First-principles data

According to DFT-PBEsol, randomly placed Ru atoms on Ta sites in cubic Ta [Im-3m, #229] (6.0 per 100 lattice sites) has a typical nearest-neighbor distance d(Ru–Ru) of 3.56 Å, a typical shortest Ru–Ta distance for each Ru atom of 2.74 Å and a typical nearest-neighbor distance d(Ta–Ta) of 2.80 Å.